First-principles data

* one Ru atom on free-standing monolayer GaS with one S vacancy in the upper face: r²SCAN+rVV10 (remark: not checked against measurements; the highest hop lies on one face, not in the crossing; leaving the opening costs more) cross-layer diffusion barrier from the global-minimum site 5.31 eV
* Sc-doped wurtzite GaN with Sc on 50% of cation sites, (0001) film at +2% biaxial strain, one quasi-random Ga24Sc24N48 cell, single domain: r²SCAN+rVV10 clamped-ion piezoelectric coefficient e33 -0.59 C/m2, internal-strain part of the piezoelectric stress constant e33 4.35 C/m2, elastic constant C33 without internal-strain relaxation 304 GPa
* wurtzite zinc monoxide, As on the Zn site (As_{Zn}), charge +1: PBEsol (remark: rough, as it relaxed to another structure than r2SCAN's; that move may be an artifact of one k-point) As–O interatomic distance (2 closest O neighbours) 1.89 Å, distance between As and its 3rd closest O neighbor 1.92 Å, interatomic distance r(As–O) to the 4th closest O atom 2.33 Å
* Si(111) with one F bonded to every outermost Si atom, etch step (*Si)3Si• + Br2(g) → (*Si)3SiBr + Br(g) (the dangling bond taking Br from Br2), 1.15 nm² cell: HSE06-D3(BJ)//r²SCAN+rVV10 (remark: not checked against measurements) desorption energy of the gaseous reaction product 0.22 eV
* CH3NC(CH3)NCH2 adsorbed on Al/Rh-terminated RhAl(110): detailed balance with unit sticking on rev-vdW-DF2 (remark: this method missed its lab check on binding energies) log10 of the desorption rate constant in s⁻¹ at 200 °C -7.7, log10 of the desorption rate constant in s⁻¹ at 300 °C -3.0, log10 of the desorption rate constant in s⁻¹ at 400 °C 0.2
* a-Al2O3 with a surface OH coverage of 7.2 per nm², reaction Mo(CO)6 → Mo(CO)5* + CO at a full inhibitor layer of pivalic acid (bound by tBuCOOH + OH* → C5H9O2* + H2O; 3.6 per nm²), less one molecule per cell,, 1.11 nm² cell: optB88-vdW//r²SCAN+rVV10 (remark: not checked against measurements; one patch of a glass that a learned potential made; the slab has a lower form) saddle-point energy relative to the isolated reactants 1.18 eV, activation barrier from the adsorbed state 1.89 eV, reaction energy to the adsorbed products, relative to the separated reactants 1.11 eV, overall reaction energy, separated reactants to separated products 1.00 eV
* non-crystalline HfO2 with 6.7 F atoms per square nanometre, ligand transfer F* + NbCl5 → Cl* + NbFCl4, which hands Cl to a top Hf atom (originally bonded to 5 F and 1 O), 1.19 nm² cell: HSE06-D3(BJ)//r²SCAN+rVV10 (remark: not checked against measurements; one patch of a glass that a learned potential made; the ligand ends on another atom; the surface is metastable, as it has a lower form) overall reaction energy, separated reactants to separated products -0.13 eV, desorption energy of the gaseous reaction product 0.88 eV
* C_Ni in NiSi(010) (Ni/Si-terminated, site depth 5.0 Å), axes b < a < c, C relaxes off the site: r²SCAN+rVV10 on rescaled rev-vdW-DF2 geometries (remark: the same calculation in rev-vdW-DF2 missed its lab check on pure metals) substitution energy with C referenced to gas-phase CH4 minus 2 H2 and Ni to ferromagnetic bulk Ni 4.72 eV